{"formula": "ordered Ge0.5Sn0.5O2", "sg": "P21/m", "xc": "PBEsol", "avg. distance from Sn to its 4 NNs [Å]": 2.019}